| Crystal | System | Functional | Remark | Isotropic ¹⁷⁷Hf hyperfine coupling a [MHz] | Axial ¹⁷⁷Hf hyperfine coupling b (A∥ = a + 2b) [MHz] |
|---|---|---|---|---|---|
| monoclinic HfO2 | Cu interstitial complexed with an Y-for-Hf substitution, charge +1, spin 1/2, about C1 symmetry, nucleus: Hf with 7 O at 2.05 to 2.23 Å and 1 Cu at 2.55 Å, 2.55 Å from the atom with the most spin | PBEsol on HSE06 geometries | hardly checked against measurements for such a metal; the isotropic part lacks core polarization | -5.69 | -0.23 |